PET-OMat-S (machine-learned potential) run on Co3PdNi2 [P2/m] (remark: without LO-TO splitting) finished: highest zone-center phonon = 274 cm-1
SevenNet-0 (machine-learned potential) run on Ba2 Lu2 Se5 [#46] (remark: without LO-TO splitting) finished: highest zone-center phonon = 219 cm-1
SevenNet-l3i5 (machine-learned potential) run on Au1 Hf2 Ni2 [#127] (remark: without LO-TO splitting) finished: highest zone-center phonon = 265 cm-1
PET-OMAD-S (machine-learned potential) run on RbVP2O8 [C2/m] (remark: without LO-TO splitting) finished: highest zone-center phonon = 1203 cm-1